r2SCAN meta-GGA run on wurtzite Al0.75Sc0.25N with Ca on 6.25% of the cation sites and compensating vacancies on 2.08% of the N sites, stress-free, one quasi-random Al33Sc12Ca3N47 cell, uniform polarization reversal through the layered hexagonal structure (remark: the same calculation in r2SCAN+rVV10 missed its lab check; real films switch at far lower fields) finished: intrinsic coercive field from the maximum slope of the switching path, forward = 17.0 MV/cm, homogeneous-switching coercive field from the path's steepest slope, backward = 13.3 MV/cm
r2SCAN+rVV10 run on Pca2₁ Hf₀.₅Zr₀.₅O₂ with 3.12% Ti on the cation sites, zero stress, single Zr₁₆Hf₁₅TiO₆₄ SQS cell, homogeneous polarization switching with polar and spacer layers interchanged (remark: this method missed its lab check; another path to the same state is lower; real films switch at far lower fields) finished: intrinsic coercive field from the maximum slope of the switching path, forward = 15.8 MV/cm, homogeneous-switching coercive field from the path's steepest slope, backward = 15.6 MV/cm
GGA-PBEsol run on polar Pca2₁ phase of ZrO₂ with 3.12 cat.% Ba and compensating vacancies on 1.56% of O sites, Zr₃₁BaO₆₃ SQS (one configuration), (111) film strained biaxially by -1%, collective polarization reversal with role reversal of polar and spacer layers (remark: the same calculation in r2SCAN+rVV10 missed its lab check; real films switch at far lower fields) finished: intrinsic coercive field from the maximum slope of the switching path, forward = 8.8 MV/cm, homogeneous-switching coercive field from the path's steepest slope, backward = 5.0 MV/cm
GGA-PBEsol run on wurtzite-structure AlN containing 16.7 at.% magnesium and 8.33 at.% tantalum relative to total cations, (0001) epitaxial film, biaxial strain of -3%, alloy modelled by one Al₃₆Mg₈Ta₄N₄₈ SQS, spatially uniform P reversal passing through hexagonal BN-like layers (remark: the same calculation in r2SCAN+rVV10 missed its lab check; real films switch at far lower fields) finished: intrinsic coercive field from the maximum slope of the switching path, forward = 41.4 MV/cm, homogeneous-switching coercive field from the path's steepest slope, backward = 40.1 MV/cm
r2SCAN+rVV10 run on w-Al₀.₇₅Sc₀.₂₅N:In with In at 2.08% of cation sites, fully relaxed, one Al₃₅Sc₁₂InN₄₈ SQS, uniform switching through the layered hexagonal (P6_3/mmc) structure (remark: this method missed its lab check; real films switch at far lower fields) finished: intrinsic coercive field from the maximum slope of the switching path, forward = 18.3 MV/cm, homogeneous-switching coercive field from the path's steepest slope, backward = 17.2 MV/cm
GGA-PBEsol run on polar Pca2₁ phase of HfO₂ with 12.5 cat.% Bi and compensating vacancies on 3.12% of O sites, zero stress, single Hf₂₈Bi₄O₆₂ SQS, homogeneous polarization switching via Pbcm, O ions crossing the cation planes (remark: the same calculation in r2SCAN+rVV10 missed its lab check; real films switch at far lower fields) finished: intrinsic coercive field from the maximum slope of the switching path, forward = 18.1 MV/cm, homogeneous-switching coercive field from the path's steepest slope, backward = 15.7 MV/cm
DFT-LDA run on Pca2₁ Hf₀.₅Zr₀.₅O₂ with 6.25% Ge on the cation sites, (111)-oriented film at +2% epitaxial strain, biaxial, one Hf₁₅Zr₁₅Ge₂O₆₄ special quasirandom structure, uniform switching through the t-phase (remark: the same calculation in r2SCAN+rVV10 missed its lab check; the tetragonal structure is distorted; real films switch at far lower fields) finished: intrinsic coercive field from the maximum slope of the switching path, forward = 10.1 MV/cm, homogeneous-switching coercive field from the path's steepest slope, backward = 6.7 MV/cm
GGA-PBEsol run on polar o-ZrO₂ co-doped on the cation sublattice with La (6.25%) and Ta (6.25%), zero stress, single Zr₂₈La₂Ta₂O₆₄ SQS, homogeneous polarization switching via the tetragonal phase (remark: the same calculation in r2SCAN+rVV10 missed its lab check; probably an upper bound; real films switch at far lower fields) finished: intrinsic coercive field from the maximum slope of the switching path, forward = 9.0 MV/cm, homogeneous-switching coercive field from the path's steepest slope, backward = 7.9 MV/cm
GGA-PBEsol run on wurtzite AlN with In on 16.7% of the cation sites, with the dopants filling adjacent basal planes in turn, stress-free, Al40In8N48 cell, uniform polarization reversal through the layered hexagonal structure (remark: the same calculation in r2SCAN+rVV10 missed its lab check; real films switch at far lower fields) finished: intrinsic coercive field from the maximum slope of the switching path, forward = 32.2 MV/cm, homogeneous-switching coercive field from the path's steepest slope, backward = 32.6 MV/cm
GGA-PBEsol run on wurtzite Al0.75Sc0.25N with La on 16.7% of the cation sites, (0001) film at +2% biaxial strain, one quasi-random Al28Sc12La8N48 cell, uniform polarization reversal through the layered hexagonal structure (remark: the same calculation in r2SCAN+rVV10 missed its lab check; real films switch at far lower fields) finished: intrinsic coercive field from the maximum slope of the switching path, forward = 17.5 MV/cm, homogeneous-switching coercive field from the path's steepest slope, backward = 18.6 MV/cm
r2SCAN meta-GGA run on polar orthorhombic (Pca21) HfO2 with uncompensated vacancies on 3.12% of the O sites, (001) film at 0% biaxial strain, Hf32O62 cell, uniform polarization reversal with oxygen crossing the cation planes, through Pbcm (remark: the same calculation in r2SCAN+rVV10 missed its lab check; real films switch at far lower fields) finished: intrinsic coercive field from the maximum slope of the switching path, forward = 17.4 MV/cm, homogeneous-switching coercive field from the path's steepest slope, backward = 17.4 MV/cm
r2SCAN meta-GGA run on wurtzite AlN with In on 8.33% of the cation sites, (0001) film at -2% biaxial strain, one quasi-random Al44In4N48 cell, uniform polarization reversal through the layered hexagonal structure (remark: the same calculation in r2SCAN+rVV10 missed its lab check; real films switch at far lower fields) finished: intrinsic coercive field from the maximum slope of the switching path, forward = 49.9 MV/cm, homogeneous-switching coercive field from the path's steepest slope, backward = 49.9 MV/cm